Calculated properties

O-substituted cubic BN (F-43m) ([O] = 5.3×10²¹ cm⁻³, 6.25% of N sites) (periodically repeated neutral dopants, lattice constants fixed at the undoped r2SCAN values, no SOC) was studied in LAK on r2SCAN geometries (remark: the same calculation in HSE06 missed its lab check; the mass is rough, as the band is strongly mixed), where its electron effective mass from the plasma frequency equals 0.484 m₀ and its plasma energy Ep without background dielectric screening equals 3.89 eV.